First-principles data

Formula & Space group & Method & Bulk modulus [GPa] \\
\hline
PdAgSn4 & P4/mmm & PET-MAD-S 1.6 (machine-learned potential) & 65 \\